Compound, Symmetry, Method, Elastic shear modulus [GPa], Tensile modulus [GPa]
Li₂Al₃SbO₈, "R3̄m, no. 166", r2SCAN, 96, 238